compound & symmetry & method & product of resistivity and electron mean free path along the least favourable axis [×10⁻¹⁶ Ω m²] \\
\hline
Ca2PdAg6 intermetallic & C2/m, #12 & r²SCAN & 16.0 \\